According to r2SCAN meta-GGA, oxygen vacancy near the a-La2O3/a-SiO2 interface (1.2 Å into the amorphous SiO2 from interface 1, total charge 0, reaction: Si-Si + H2O → Si-OH + H-Si) (remark: one path at one site in one model; not checked against measurements) has an EFS relative to neutral site + H2O(g) of -1.78 eV.